First-principles data

At the PBEsol level, Ca2 Co1 Zn2 (No. 71) (fixed Ca2PdZn2 cell) shows a ⟨dNN⟩ of 2.707 Å and a ⟨dNN⟩ (Co site, 4-fold coordination) of 2.582 Å. According to r²SCAN, Ca1 N1 P1 Pb2 (No. 123) (fixed Pb2CaNAs cell) has a ⟨dNN⟩ of 2.630 Å and a ⟨dNN⟩ (P site, 12-fold coordination) of 3.466 Å. At the r²SCAN level, Pd5 Re1 (No. 65) (under biaxial strain of +2.4% in the (001) plane, other dimensions fixed) shows a ⟨dNN⟩ of 2.719 Å, a smallest first-neighbour distance of palladium of 2.705 Å and a longest Pd bond length in the first coordination shell of 2.982 Å. At the r2SCAN+D3(BJ) level, Re1 Se3 Te1 V1 (No. 6) (under biaxial strain of -3% in the (001) plane, other dimensions fixed) shows a ⟨dNN⟩ of 2.491 Å, a smallest first-neighbour distance of selenium of 2.417 Å and a longest Se bond length in the first coordination shell of 2.577 Å. At the r²SCAN level, La1 N1 O2 Zr1 (No. 51) (fixed LaTiNO2 cell) shows a ⟨dNN⟩ of 2.067 Å and a ⟨dNN⟩ (Zr site, 6-fold coordination) of 1.991 Å. According to r²SCAN, Au1 Pt2 (No. 227) (fixed Pt2Cu cell) has a ⟨dNN⟩ of 2.728 Å and a ⟨dNN⟩ (Au site, 16-fold coordination) of 3.059 Å. According to r²SCAN, F1 Lu1 O3 Se1 (No. 2) (under biaxial strain of -1.5% in the (001) plane, other dimensions fixed) has a ⟨dNN⟩ of 1.845 Å, a smallest first-neighbour distance of oxygen of 1.675 Å and a longest O bond length in the first coordination shell of 1.730 Å. According to PBEsol, Al2 Cu1 Pt1 (No. 44) (fixed NiCuAl2 cell) has a ⟨dNN⟩ of 2.497 Å and a ⟨dNN⟩ (Pt site, 12-fold coordination) of 2.630 Å. At the r²SCAN level, Ni1 Pd5 Si3 (No. 119) (uniaxial [100] strain of -1.5%, laterally clamped) shows a ⟨dNN⟩ of 2.396 Å, a smallest first-neighbour distance of silicon of 2.356 Å and a longest Si bond length in the first coordination shell of 2.495 Å. At the r²SCAN level, Cr5 W4 (No. 164) (fixed V5W4 cell) shows a ⟨dNN⟩ of 2.625 Å and a ⟨dNN⟩ (Cr site, 8-fold coordination) of 2.649 Å. According to PBEsol, Ce1 Ir1 Sn3 (No. 107) (fixed CeIrGe3 cell) has a ⟨dNN⟩ of 2.548 Å and a Sn-site bond distance averaged over the first neighbor shell of 2.538 Å. According to HSE06+D3, In3GaTeSe2S (P2/m) (+0.75% shear strain between [100] and [010]) has a ⟨dNN⟩ of 2.568 Å, a smallest first-neighbour distance of sulfur of 2.425 Å and a longest S bond length in the first coordination shell of 2.578 Å. According to r²SCAN, Ba1 La2 O4 (No. 63) (uniaxial [100] strain of +1.5%, laterally clamped) has a ⟨dNN⟩ of 2.450 Å, a smallest first-neighbour distance of lanthanum of 2.365 Å and a longest La bond length in the first coordination shell of 2.583 Å. According to PBEsol, Ir3Co (Imm2) (spins up-up-down) has a ⟨dNN⟩ of 2.634 Å. At the r²SCAN level, C1 Ge1 (No. 115) (fixed SiC cell) shows a ⟨dNN⟩ of 1.798 Å and a ⟨dNN⟩ (Ge site, 2-fold coordination) of 1.876 Å. According to PBEsol, Fe1 Mn3 Pd4 (No. 10) (under biaxial strain of +1% in the (001) plane, other dimensions fixed) has a ⟨dNN⟩ of 2.663 Å, a smallest first-neighbour distance of palladium of 2.651 Å and a longest Pd bond length in the first coordination shell of 2.930 Å. According to r²SCAN, C6 Ta3 Ti2 W1 (No. 164) (uniaxial [11-20] strain of +1%, laterally clamped) has a ⟨dNN⟩ of 2.194 Å, a smallest first-neighbour distance of titanium of 2.189 Å and a longest Ti bond length in the first coordination shell of 2.214 Å. According to r2SCAN+D3(BJ), PdNb2S6 (C2/m) (+2.4% biaxial strain in the (010) plane, other dimensions held) has a ⟨dNN⟩ of 2.413 Å, a smallest first-neighbour distance of palladium of 2.343 Å and a longest Pd bond length in the first coordination shell of 2.360 Å. According to r²SCAN, Al3 La2 Pd4 Si1 (No. 115) (under biaxial strain of +2.4% in the (100) plane, other dimensions fixed) has a ⟨dNN⟩ of 2.697 Å, a smallest first-neighbour distance of palladium of 2.528 Å and a longest Pd bond length in the first coordination shell of 2.641 Å. At the r²SCAN level, Al1 Ga1 (No. 166) (under biaxial strain of -1.5% in the (0001) plane, other dimensions fixed) shows a ⟨dNN⟩ of 2.782 Å, a smallest first-neighbour distance of gallium of 2.782 Å and a longest Ga bond length in the first coordination shell of 2.886 Å. According to r²SCAN, Ag1 Co3 In2 Sn2 (No. 160) (fixed Co3Ni2AgIn2 cell) has a ⟨dNN⟩ of 2.581 Å and a ⟨dNN⟩ (Sn site, 14-fold coordination) of 2.820 Å. According to HSE06, Ca3 O6 Sc2 (No. 139) (fixed Ca3Al2O6 cell) has a ⟨dNN⟩ of 1.983 Å and a ⟨dNN⟩ (Sc site, 5-fold coordination) of 1.903 Å. According to r²SCAN, Zr3Ge4 (Cmcm) (+2% biaxial strain in the (100) plane, other dimensions held) has a ⟨dNN⟩ of 2.753 Å, a smallest first-neighbour distance of germanium of 2.700 Å and a longest Ge bond length in the first coordination shell of 3.038 Å. At the r²SCAN level, Co4 Mo3 Sn2 (No. 164) (shear strain of +3.38% between the [1-100] and [0001] directions) shows a ⟨dNN⟩ of 2.613 Å, a smallest first-neighbour distance of molybdenum of 2.611 Å and a longest Mo bond length in the first coordination shell of 3.102 Å.